According to r2SCAN with HSE06 band edges, Fe on Dy's site in Dy2O3 [Ia-3] (on the 8a site with 6 O neighbours at a mean 2.28 Å) (remark: less sure for a partly filled d or f shell; a charge may not be stable; the host's gap may be too narrow; this method missed its lab check) has a trap level Et − Ev (-1/-2) of 5.30 eV and a trap depth Ec − Et (-1/-2) of 0.16 eV.

At the r2SCAN + one-dimensional multiphonon theory with HSE06 coupling level, a lithium–fluorine defect pair (Li_Ga–F_i) in wurtzite GaN [P63mc] (μ_tot(q = -2) = 1 μB, μ_tot(q = -3) = 0 μB) (remark: the pair isn't bound at some charges; the carrier changes its orbital on the way; such values missed their lab check badly, and real capture can be far faster) shows an electron capture cross-section σn at 300 K via direct multiphonon emission, defect charge q = -2 before capture of 1.3e-19 cm².

At the r2SCAN+rVV10//rev-vdW-DF2 level, the reaction Rh(EtCp)(cod)* → Rh(cyclo[CCH2CH2CHCHCH2CH2CH])(EtCp)* + H* on Rh(100) (cod: 1,5-cyclooctadiene) (remark: the same calculation in rev-vdW-DF2 missed its lab check; the path may rise further; only an estimate, as no saddle converged; further bonds break past the saddle) shows a transition-state energy relative to the gas-phase reactant of -2.33 eV.

At the HSE06 level, interstitial Mo in ZrSiO4 [I41/amd] (remark: a lower state may be missing; this method missed its lab check on levels) shows a luminescence band width at 300 K for capture of an electron by the defect with charge +3 of 0.68 eV.

At the DD-r2SCAN level, yttrium-site germanium (GeY) in bixbyite Y2O3 (Y site with O coordination number 6 and average bond distance 2.28 Å, supercell moment 1 μB for charge -2, 0 μB for charge -3) shows a trap level Et − Ev (-2/-3) of 6.12 eV and a trap depth Ec − Et (-2/-3) of 0.70 eV.

According to HSE06 on r2SCAN geometries, an O atom (bonded to 1 In and 2 Ga; to 1 In, 2 Ga and 1 Zn without the defect; 3.97 Å from the defect) at interstitial H (charge -1; as H on metal; nearest metals Zn at 1.6 Å, Ga at 1.8 Å, Ga at 2.4 Å, Ga at 2.8 Å and Ga at 2.9 Å) in amorphous oxide with a metal composition of In:Ga:Zn = 1:4:1 (remark: such values missed their lab check; a learned potential made the glass; usually not the lowest form at this charge; includes a lasting rearrangement of the glass) has a ¹⁷O C_Q of 5.12 MHz.

At the PBEsol level, the band of the symmetric N-H stretch of weakly hydrogen-bonded NH2 bonded to Si (5 modes per cell) at the reacting site after the step N-H* + MoF6 → N-MoF5* + HF on β-Si3N4(0001) with NH2 and NH coverages of 6.0 and 6.0 nm⁻² (1.5 nm² supercell) (remark: not checked against measurements; other bonds also changed, which the equation doesn't show; the product may have lower forms; rough, from few k-points) shows an infrared band strength per cell, summed over the two in-plane axes of 460 km/mol.

At the ωB97X-D3(BJ) level, the gas-phase abstraction Ta(CH3)3Cl2 + Br → Ta(CH2)(CH3)2Cl2 + HBr shows an activation entropy ΔS‡ at 298 K and 1 bar for the doublet pathway from isolated reactants of -103.9 J/(mol K) and a ZPE correction to the doublet barrier height measured from the isolated reactants of -14.0 kJ/mol.

At the ωB97M-V//ωB97X-D3(BJ) level, the gas-phase ligand-exchange reaction Cu(acac)2 + SiH2I2 → Cu(acac)I + SiH2IOC(CH3)(CHC(CH3)(O)) (acac: acetylacetonate) shows a transmission coefficient κ (Eckart tunneling, highest TS, 100 °C) of 1, a transmission coefficient κ (Eckart tunneling, highest TS, 200 °C) of 1, a transmission coefficient κ (Eckart tunneling, highest TS, 300 °C) of 1 and a transmission coefficient κ (Eckart tunneling, highest TS, 400 °C) of 1.

At the DLPNO-CCSD(T)/CBS//B3LYP-D4 plus ωB97M-V/SMD solvation level, the breaking of the Si-O bond in a cluster model of SiO2, SiF3-OSi(OH)3, on reaction with F⁻ in the aqueous phase (2 extra explicit H2O, [etchant] = 1 M, associative pathway) (remark: this method missed its lab check; no saddle was found, so a constrained structure stands in for it) shows a Gibbs free energy of the first transition state (Si-F bond formation) relative to the separated reactants at 25 °C of 8.2 kJ/mol.

At the rev-vdW-DF2 level, NbCl5 adsorbed on the clean Si-Co-Si-terminated CoSi2(111) surface (coverage 0.91 × 10¹⁴ cm⁻², molecular state) (remark: partly dissociated, with a bond stretched by over 18%; at best metastable, as a reacted form is lower in r2SCAN+rVV10) shows a shortest bond length between an Nb atom of the adsorbate and an Co atom of the surface of 2.72 angstrom.

According to r2SCAN+rVV10, a gain peak (mostly the antisymmetric N-C stretch of CH3 bonded to N) in the infrared difference spectrum (after less before, reacting groups only, field normal to the surface, 20 cm-1 line width) of the step S-H* + Hf(NMe2)4 → S-Hf(NMe2)3* + HNMe2 on Ge(100)-(2×1), with one SH and one H on each dimer, and every SH on the same side of the row (1.3 nm² cell) (remark: not checked against measurements; the product may have lower forms) has a per-cell gain in infrared absorption intensity, given as that of one equally tall line of 25 km/mol.

At the LDA level, Pca2₁ Hf0.5Zr0.5O2 with 3.12% Be on cation sites, compensated by vacancies on 1.56% of O sites (film orientation (111), biaxial strain +2%, one Zr16Hf15BeO63 SQS, switching path: uniform, via Pbcm, oxygen through the cation planes) (remark: not checked against measurements) shows an activation barrier for ferroelectric switching of 159.9 meV per formula unit, an energy of the switched state referenced to the as-built state, dopants staying on the same sites of 3.6 meV per formula unit and a spontaneous polarization Ps (half the switched charge along c) of 74.6 μC/cm2.

According to HSE06-D3(BJ)//r2SCAN+rVV10, the reaction O-AlEt2* + OH → O-AlEt(OH)* + Et (ligand's substitution by a radical; following O-H* + AlEt3 → O-AlEt2* + C2H6; the grafted Al is bonded to one O and one OH of the surface) on alpha-cristobalite SiO2 (101) surface, single silanol coverage 4.9 /nm² (surface cell area 1.63 nm²) (remark: not checked against measurements) has an E(separated products) − E(separated reactants) of -2.38 eV, an E(separated products, best site found) − E(separated reactants) of -2.58 eV, a reaction energy excluding product desorption (separated reactants to adsorbed products) of -2.71 eV and a desorption energy of the gaseous product of 0.33 eV.

According to PBEsol ΔSCF on r2SCAN+rVV10 geometries, an N atom (bonded to 2 C and Mo) of intact adsorbed Mo(NtBu)2(NMe2)2 on clean Ru(0001) (surface coverage 0.63 nm⁻²) (remark: not checked against measurements; partly dissociated, with a bond stretched by over 18%) has a core-level N 1s binding-energy shift (relative to N bonded to 2 C and Mo in gaseous Mo(NtBu)2(NMe2)2, after adding the adsorbate-free surface's work function) of -0.12 eV.

At the r2SCAN on r2SCAN+rVV10 geometries level, a surface O atom (bonded to H and Zn, and to Si of the adsorbate; donating an H bond to O; 0.6 Å above the adsorbate-free surface's top heavy atom) beside intact adsorbed SiHCl3 on hydroxyl-terminated wurtzite ZnO(0001) with bridging OH at a surface density of 5.6 nm⁻² (surface coverage 0.92 nm⁻²) (remark: the slab has an unscreened polarization field; at best metastable, as a reacted form is lower; a bond of the surface opens) shows an initial-state Bader charge of O (no core hole) of -1.48 e and a Bader charge on O in the core-hole state, including the charge of the hole of -0.91 e.

At the HSE06 level, interstitial O near the a-Al2O3/a-In3GaZn2O8 interface (depth 2.4 Å in a-In3GaZn2O8 from interface 1, q = +2: 2 Ga and 1 O neighbours, q = -2: 2 Ga and 1 Zn neighbours) (remark: one site in one model; a metastable level; the glass itself may hold the carrier; not converged with the cell's size; its depth differs with its charge; this method missed its lab check; includes rebonding) shows a Franck–Condon (vertical) transition level from charge -1 to -2, above Ev of a-In3GaZn2O8 of 3.11 eV, a lattice relaxation energy following the vertical -1 → -2 transition of 2.18 eV and an offset ΔQ of the potential energy minima in the configuration coordinate diagram, -1/-2 of 29.1 amu^½ Å.

According to r2SCAN, the 36 Ga atoms in amorphous oxide with a metal composition of In:Ga:Zn = 2:3:1 (melt-quench model no. 3, without defects) (remark: not checked against measurements; a learned potential made the glass) has an initial-state Ga 1s core-level shift (CLS) from the mean binding energy of all Ga sites, averaged over the 22 with 4 O nearest neighbours of 0.05 eV and an initial-state Ga 1s core-level shift (CLS) from the mean binding energy of all Ga sites, averaged over the 14 with 5 O nearest neighbours of -0.08 eV.

According to optB88-vdW on rev-vdW-DF2 geometries, an ordered monolayer of the amine C4H11N (R-NH2 → RNH2*, R = butyl) on bare ZrN(100) (3.82 molecules per nm², 2 per cell) (remark: this kind of calculation missed its lab check; such changes were mostly too negative; noisy by about 0.05 eV; its size may be too small, as electrons can leak through the layer) has a coating-induced work function change of -0.98 eV.

According to HSE06 on r2SCAN+rVV10 geometries, Pca2₁ HfO2 with 6.25% Gd on cation sites, compensated by vacancies on 1.56% of O sites (epitaxially strained to the (111) plane of the polar phase at +3% biaxial strain, in its own lowest-energy orientation, single Hf30Gd2O63 SQS) (remark: not checked against measurements; 4f levels left out) has a theoretical band-gap energy (counting any defect levels) of 5.06 eV.

According to r2SCAN, phosphorus in an interstitial position (P_i) in orthorhombic Si2 Ti1 [Fddd] (competing low-energy geometry, P_Si plus the kicked-out Si in an off-lattice position, P coordination: 5 Ti + 6 Si, d(P–nearest ideal Si site) = 0.00 Å) (remark: rough, from a coarse k-mesh) has a defect relaxation volume of 16.1 Å3.

At the HSE06 on r2SCAN geometries level, a Zn atom (neighbours O at 1.90, 1.96 and 1.97 Å; H at 1.70 Å; nearest metal Zn at 2.66 Å; 1.7 Å from the defect) at an O vacancy with one H 2.3 Å away (charge -1; as H on metal; the missing O was bonded to 2 In and 1 Zn; the metals nearest to the vacant site are In at 1.6 Å, In at 1.8 Å, Zn at 2.3 Å, Zn at 2.8 Å and Zn at 3.3 Å) in amorphous In-Ga-Zn oxide (In:Ga:Zn = 2:1:2) (remark: such values missed their lab check; a learned potential made the glass; metals trap two of the electrons, and in HSE06 such forms are almost never as stable as charge +1) shows a C_Q (e²qQ/h) of ⁶⁷Zn of -7.6 MHz and a quadrupolar asymmetry parameter ηQ of 0.87.

According to r2SCAN ΔSCF on r2SCAN+rVV10 geometries, a Cl atom (bonded to 2 In of the surface) of reacted HfCl4 (split into Cl3Hf (on In and O) and Cl (on In)) on bare (111) surface of cubic bixbyite In2O3 (surface coverage 0.56 nm⁻²) (remark: not checked against measurements; other products may be lower) has a Cl 2p3/2 binding energy minus that of Cl bonded to Hf in gaseous HfCl4 of -2.80 eV, an initial-state component of the Cl 2p3/2 binding energy shift with respect to Cl bound to Hf in gaseous HfCl4 of -1.15 eV and a final-state contribution to the Cl 2p3/2 core-level shift relative to Cl bonded to Hf in gas-phase HfCl4 of -1.65 eV.

According to HSE06+D3(BJ)//r2SCAN+rVV10, a single Au adatom on monolayer h-BN (remark: the same calculation in r2SCAN+rVV10 missed its lab check on metal adatoms) has an adsorption energy referenced to the isolated gas-phase atom (negative if bound) of -0.322 eV.

According to ωB97M-V/SMD//B3LYP-D4, the first intermediate in the aqueous cleavage of the Si-C bond of SiF3-CH2Si(OH)3 (a cluster model of SiC or SiCO) by HF2⁻ (3 further explicit waters, etchant at 1 mol/L, associative path; at this point: adduct) has a WBI of the Si–C bond to the leaving group of 0.76, a central Si atomic charge (IAO) of 1.96 e and a charge of the departing C atom in the intrinsic atomic orbital basis of -1.20 e.

At the HSE06 level, silicon-site vanadium in zinc-blende SiGe (an ordered alloy, charge -1, spin 1, about Td symmetry, nucleus: Si with 4 Ge at 2.39 to 2.40 Å, 7.87 Å from the atom with the most spin, mean of 12 alike) (remark: the isotropic part lacks core polarization) shows an A_iso(²⁹Si) of 1.18 MHz and an A_dip(²⁹Si) (A∥ = A_iso + 2A_dip) of 0.18 MHz.

According to harmonic transition-state theory on optB88-vdW//rev-vdW-DF2, the reaction Ru(EtCp)2* → Ru(cyclo[C(CHCH3)CHCHCHCH])(EtCp)* + H* on Al-terminated RuAl(100) precovered with 2.5 CH3 per nm² (1.61 nm² cell) (remark: the same calculation in rev-vdW-DF2 missed its lab check on clean surfaces' barriers; may be too fast, as any rise to the separated fragments isn't counted) has a log10(kf/s⁻¹) at 200 °C of -0.8, a log10(kf/s⁻¹) at 300 °C of 1.5 and a log10(kf/s⁻¹) at 400 °C of 3.2.

According to HSE06, an Al vacancy near the interface of pseudomorphic Al0.5Ga0.5N on GaN(0001) (6.0 Å into the Al0.5Ga0.5N from interface 2, the N face, (000-1), of GaN against Al0.5Ga0.5N, at a site bonded to 4 N) (remark: one site in one model; a metastable level; a broken-symmetry spin state; this method missed its lab check) has a vertical charge transition level above the GaN VBM (charge +1 → 0) of 0.88 eV, a lattice relaxation energy following the vertical +1 → 0 transition of 0.38 eV, a vertical charge transition level above the GaN VBM (charge 0 → +1) of 0.14 eV, a lattice relaxation energy following the vertical 0 → +1 transition of 0.37 eV and an offset ΔQ of the potential energy minima in the configuration coordinate diagram, +1/0 of 1.4 amu^½ Å.

According to rev-vdW-DF2, the band of the O-H stretch of hydrogen-bonded OH bonded to two Al (the higher in wavenumber of 2 such; one mode per cell) at the reacting site after the step O-H* + SiPh(OMe)3 → O-SiPh(OMe)2* + MeOH on hydroxylated α-Al2O3(0001) surface with 15.3 bridging OH groups per nm² (1.4 nm² supercell) (remark: such values missed their lab check in r2SCAN+rVV10; the product may have lower forms) has a harmonic wavenumber of 3626 cm⁻¹.

According to r2SCAN, a Zn atom (neighbours O at 1.99, 2.00 and 2.06 Å; H at 1.66 Å; nearest metal Zn at 2.91 Å; 1.66 Å from the defect) at an O vacancy with one H 2.2 Å away (charge -1; as H on metal; the missing O was bonded to 2 In and 1 Zn; the metals nearest to the vacant site are Zn at 1.7 Å, In at 1.7 Å, In at 1.9 Å, Zn at 3.1 Å and Zn at 3.5 Å) in amorphous indium-zinc oxide (1:1 In:Zn) (remark: not checked against measurements; a learned potential made the glass; it may ionize in a larger cell; metals trap two of the electrons, and in HSE06 such forms are almost never as stable as charge +1; without the cell's charged background, about 0.2 eV higher per unit of positive charge; with the core hole its sign may differ) has an initial-state Zn 1s core-level shift (CLS) from the mean Zn binding energy in the defect-free film of -0.03 eV and a change in the atom's initial-state Zn 1s binding energy on introducing the defect of 0.16 eV.

At the ωB97X-D3(BJ) level, the transition structure for OsO3(NH2NH)(OH) formation by gas-phase addition of N2H4 to OsO4 (reaction path with spin multiplicity 1) shows a breaking hydrogen–nitrogen bond distance of 1.38 angstrom, a breaking-bond H-N MBO of 0.37, a length of the forming Os–N bond of 2.23 angstrom, an Os–N Mayer bond order (forming bond) of 0.70, a length of the forming H–O bond of 1.13 angstrom and a H–O Mayer bond order (forming bond) of 0.60.

At the rev-vdW-DF2 with spin-orbit coupling level, a 5-layer stack of H-MoTe2 in AbA BcB CaC AbA CaC stacking (stacking written from the bottom layer up, anion sites capitalized) (remark: not checked against measurements) shows a conduction band edge at a fraction 0.63 of the path from Γ to K with respect to the vacuum level above the slab of -4.175 eV, a proportion of the conduction-band-edge state localised in layer 1 from the bottom of 28 %, a proportion of the conduction-band-edge state localised in layer 2 from the bottom of 40 %, a proportion of the conduction-band-edge state localised in layer 3 from the bottom of 22 %, a proportion of the conduction-band-edge state localised in layer 4 from the bottom of 7 % and a proportion of the conduction-band-edge state localised in layer 5 from the bottom of 2 %.